Crystal  Space group  System  Functional  Remark  Result
(11-20) TiWP2 surface  P-3m1, trigonal  d_slab = 11.2 Å  hybrid DFT (HSE06)  doubtful: it includes the strain energy of another functional's geometry  surface energy γ 2.03 J m⁻²
BaPtIn5  P4/mmm, tetragonal  neutral Pt antisite on the In site (Pt_In) (3-fold site), calculated in a cell of 28 atoms  HLE17  -  D(E) averaged from about 0.4 eV below to about 0.4 eV above E_F 0.445 states/eV per atom
Al13Ge2P10Sb5  P1, triclinic  dopants on nearby sites  DFT (LDA)  doubtful: it includes the strain energy of another functional's geometry  pair interaction energy E_int (negative values indicate attraction) 0.199 eV
Cu2CdSnTe4  I-42m, tetragonal  Si-on-Cd substitution (Si_Cd), 1 in every 4 substituted  DFT (r2SCAN)  -  a-axis lattice constant 6.277 Å; length of lattice vector c 12.22 Å; doped-site bond distance d_avg, averaged over the 4 nearest neighbours 2.565 Å; change in cell volume per atom -0.502 %
(010) NaHClBr surface  Cm, monoclinic  d_slab = 4.4 Å  DFT-PBEsol  -  surface energy γ 0.11 J m⁻²
Hf4Mn  I4/m  (110) surface, 10.9 Å film  DFT (r2SCAN)  -  work function 3.76 eV
MgZnSn  Cmc2_1, orthorhombic  Cd-on-Zn substitution (Cd_Zn), 1 in every 8 substituted  PET-MAD-S 1.6 (machine-learned potential)  -  energy of substitution 0.30 eV
Sr2RuRhO6  R-3  Sc substituting for Sr, 1 in 6  DFT-PBEsol  -  a-axis lattice constant 5.560 Å; length of lattice vector c 13.20 Å; doped-site bond distance d_avg, averaged over the 9 nearest neighbours 2.473 Å; change in cell volume per atom -1.207 %
InGaSe3  P21/m  sheet, 2 layers  HSE12  -  calculated bandgap 2.22 eV
Fe5CoNi4  -  (110) film, about 8 Å thick ({310} on the underlying tetragonal axes), with Pt for the outermost Fe  v2-sregTM  -  work function 4.67 eV
Hf2Sn2S5Se3  Pm  Sb substituting for S (site 2 of 5), 1 in 10  r²SCAN+rVV10  doubtful: it includes the strain energy of another functional's geometry  energy of substitution 3.38 eV
ScVO4  Cmcm  -  GAM  -  conduction-band effective mass 1.19 m_e